First-principles data

PET-MAD-S 1.6 (machine-learned potential) predicts that a neutral N vacancy (next to 4 Mo and 2 Nb) in NbMoN2 (space group Pmma) (32-atom cell, from the pure elements) has a formation energy of 2.47 eV.

DFT (r2SCAN) predicts that the (112̄0) facet of Sr-Rh-Ag compound Sr₆Rh₂Ag (space group P3̄1m, No. 162) (film thickness 7.4 Å) has a surface energy of 0.51 J/m².